Within rev-vdW-DF2, Ta2MoS4Se2 in P-6m2 (-1.5% biaxial strain in the (0001) plane) is found to have a density of states within about 0.2 eV of the Fermi level of 0.587 states/eV per atom, an energy relative to the unstrained cell of 7.195 meV/atom and a mean in-plane stress, positive in tension of -3.696 GPa.